First-principles data

According to transition-state theory on r2SCAN+rVV10, the reaction Si-H* + HfI4 → Si-HfI3* + HI (ligand exchange on a hydrogen-ended surface) on Si(100)-(2×1), with one H on each dimer atom (1.18 nm² cell) (remark: not checked against measurements) has a log10 of the rate of crossing the barrier in s⁻¹ (from the gas at 1 Torr, per free site, 100 °C) of -16.7, a log10 of the rate of crossing the barrier in s⁻¹ (from the gas at 1 Torr, per free site, 200 °C) of -13.0, a log10 of the rate of crossing the barrier in s⁻¹ (from the gas at 1 Torr, per free site, 300 °C) of -10.6, a log10 of the rate of crossing the barrier in s⁻¹ (from the gas at 1 Torr, per free site, 400 °C) of -8.9, a log10 of the rate constant of crossing the barrier in s⁻¹ (from the adsorbed state, 100 °C) of -9.2 and a log10 of the rate constant of crossing the barrier in s⁻¹ (from the adsorbed state, 200 °C) of -4.4. According to transition-state theory on HSE06-D3(BJ)//r2SCAN+rVV10, the reaction O-SiHMe2* + H → O-SiHMe(CH2)* + H2 (hydrogen abstraction by a radical; following O-H* + SiH2Me2 → O-SiHMe2* + H2; the grafted Si is bonded to one O of the surface) on α-cristobalite SiO2(101) surface with 4.9 single silanol groups/nm² (simulation box cross-sectional area: 1.63 nm2) (remark: not checked against measurements) has a log10 of the rate of crossing the barrier in s⁻¹ (from the gas at 1 Torr, per free site, 100 °C) of 1.4, a log10 of the rate of crossing the barrier in s⁻¹ (from the gas at 1 Torr, per free site, 200 °C) of 2.3, a log10 of the rate of crossing the barrier in s⁻¹ (from the gas at 1 Torr, per free site, 300 °C) of 2.8 and a log10 of the rate of crossing the barrier in s⁻¹ (from the gas at 1 Torr, per free site, 400 °C) of 3.2.